Calculated properties

orthorhombic CaZr2O2N2 [Cmc21] was studied in rev-vdW-DF2, where its volume equals 12.8 Å³/atom.